| Crystal | Symmetry | Theory | Electron-phonon interaction constant lambda | Electronic mean free path ℓ at 300 K [nm] |
|---|---|---|---|---|
| monoclinic AgAl₅ | C2/m, no. 12 | DFT (r2SCAN) | 0.477 | 12.84 |